| Crystal | Symmetry | Functional | Remark | ΔH_f [eV atom⁻¹] |
|---|---|---|---|---|
| TaCo7 | Fm-3m | PBEsol | - | -0.02 |
| PtPd2Al | P4/mmm | RPA@r2SCAN | - | -0.68 |
| Sn6Se5Te | P-3m1 | r²SCAN | - | -0.38 |
| Ta3W2Ru | Cmmm | PET-OMat-S (machine-learned potential) | - | -0.24 |
| ZrCd2 | I41/amd | PET-OMat-S (machine-learned potential) | - | -0.10 |
| Ta4SiC2P | P-6m2 | r²SCAN | - | -0.72 |
| Sr4Hg3Ga | Pmm2 | r2SCAN+SOC | - | -0.58 |
| FeCo15Ni4 | P4/mmm | PBEsol | - | 0.01 |
| In4Al3P2As5 | R3m | r²SCAN | - | -0.47 |
| Cu3AgSn2S4Se2 | P1 | PET-OMat-S (machine-learned potential) | - | -0.30 |
| Ta3WTi2C6 | P-3m1 | PBEsol | - | -0.66 |
| CdMoF6 | P63/mmc | r2SCAN+rVV10 | doubtful: it includes the strain energy of another functional's geometry | -2.30 |
| Ag7Al2 | P-3m1 | PET-OMat-S (machine-learned potential) | - | -0.05 |
| Ca8Cu | Fm-3m | LDA | doubtful: it includes the strain energy of another functional's geometry | 0.03 |
| Sc5Co4Ge | P4/mmm | HSE06 | - | -0.57 |
| V7Ir | I4/mmm | MACE-MPA-0 (machine-learned potential) | - | -0.25 |